First-principles data

TiNb (Pm-3m) was studied in DFT (PBEsol), where its volume equals 17 Å³ per atom.

Within DFT (r2SCAN), Ir4Ni (R-3m) (ε_biax = -2% in the (0001) plane) is found to have a volume of 13 Å³ per atom.